DFT results

C10H7N3O5Zn [Cc] by r2SCAN+rVV10 -> electron effective mass m_n* (density of states) 8.9 m0, conduction-band effective DOS at room temperature 6.7e+20 per cm³, gap to the next-higher conduction band 0.13 eV, m_h 15 m0, density of states effective mass of holes 12 m0, valence-band effective DOS at room temperature 1.1e+21 per cm³
VMg3Br8 [R-3m] by r2SCAN+U+rVV10 -> electron effective mass m_n* (density of states) 2.2 m0, conduction-band effective DOS at room temperature 8.4e+19 per cm³, separation between the lowest conduction band and the next one of the same spin 0.13 eV, m_h 12 m0, density of states effective mass of holes 7.9 m0, valence-band effective DOS at room temperature 5.6e+20 per cm³